DFT results

Q: What does MACE-MPA-0 (machine-learned potential) give for the yttrium scandium nitride YScN₂ (No. 156) (remark: doubtful)?
A: The ΔEf is -1.68 eV per atom.

Task: estimate the PET-OMAD-S (machine-learned potential) result for AgMgPdSn (F-43m).
Answer: ΔEf -0.42 eV per atom

Q: What does DFT (LDA) give for the lanthanum scandium arsenide LaSc₃As₄ (No. 221)?
A: The ΔEf is -1.33 eV per atom.

Q: What does PET-OMat-S (machine-learned potential) give for the tin silicide SnSi₃ (No. 115)?
A: The ΔEf is 0.13 eV per atom.

Task: estimate the DFT (LDA) result for Rb₂SiF₆ (No. 225).
Answer: ΔEf -3.53 eV per atom
As measured, it has a formation enthalpy of -2838 kJ/mol (single crystal, 298 K).

Task: estimate the DFT-PBE result for intermetallic Mo₂PtCu (No. 99) (remark: doubtful: it includes the strain energy of another functional's geometry).
Answer: ΔEf 0.03 eV per atom

Q: What does DFT-PBEsol give for rocksalt MgS (No. 225)?
A: The ΔEf is -1.50 eV per atom.
In the lab, it shows a formation enthalpy of -346 kJ/mol (298.15 K).

Task: estimate the DFT (LDA) result for Li₂CaSiO₄ (No. 121) (remark: doubtful: it includes the strain energy of another functional's geometry).
Answer: ΔEf -3.14 eV per atom

Q: What does DFT-r2SCAN give for VMo3N4 (P-6m2)?
A: The ΔEf is -0.65 eV per atom.

Q: What does PW91 give for the aluminum phosphide AlP₂ (No. 191)?
A: The ΔEf is 0.35 eV per atom.

Task: estimate the PET-MAD-S 1.6 (machine-learned potential) result for Nb₂Zr₂CN (No. 99).
Answer: ΔEf -0.73 eV per atom

Task: estimate the DFT-PBEsol result for intermetallic Mg₄Tl₃Ag (No. 229).
Answer: ΔEf -0.08 eV per atom

Q: What does DFT-r2SCAN give for the beryllium mercury sulfide BeHgS₂ (No. 115) (remark: doubtful: it includes the strain energy of another functional's geometry)?
A: The ΔEf is -0.62 eV per atom.

Task: estimate the PET-OMat-S (machine-learned potential) result for RuIrSi2 (P4/mmm).
Answer: ΔEf -0.44 eV per atom

Q: What does DFT (LDA) give for La₄AsP₃ (No. 221)?
A: The ΔEf is -1.55 eV per atom.

Q: What does DFT-r2SCAN give for the zirconium titanium carbide ZrTi₂C₃ (No. 164)?
A: The ΔEf is -0.99 eV per atom.